DFT results

We ran GGA-PBEsol on the Ru monomer on Cu(100) with a quarter of the first-layer atoms replaced by Sb (remark: the same calculation in r2SCAN+rVV10 missed its lab check on metal adatoms; the adatom is metastable, as it's lower once it enters or rearranges the surface; the added element's arrangement is assumed) and found that its adsorption energy from the free atom (negative if bound) is -4.243 eV. We ran RPBE on the W monomer on a monolayer of Pt strained pseudomorphically to Ru(0001) (remark: the same calculation in r2SCAN+rVV10 missed its lab check on metal adatoms; the added element's arrangement is assumed) and found that its adsorption energy from the free atom (negative if bound) is -4.013 eV. We ran RPBE on a single Ru adatom on Mo(100) (remark: the same calculation in r2SCAN+rVV10 missed its lab check on metal adatoms) and found that its adsorption energy from the free atom (negative if bound) is -5.983 eV. We ran r2SCAN+rVV10 on the Cu monomer on a monolayer of Ti strained pseudomorphically to Ta(110) (remark: this method missed its lab check on metal adatoms; the added element's arrangement is assumed) and found that its adsorption energy from the free atom (negative if bound) is -3.697 eV. When a single rhodium adatom on rhodium (111) with silicon on a quarter of the top-layer lattice sites is calculated with r2SCAN+rVV10 (remark: this method missed its lab check on metal adatoms; the slab's magnetism may be an artefact; the added element's arrangement is assumed), the adsorption energy from the free atom (negative if bound) is -4.913 eV. We ran RPBE on the Mo monomer on W(110) with a quarter of the first-layer atoms replaced by Au (remark: the same calculation in r2SCAN+rVV10 missed its lab check on metal adatoms; the added element's arrangement is assumed) and found that its adsorption energy from the free atom (negative if bound) is -4.977 eV.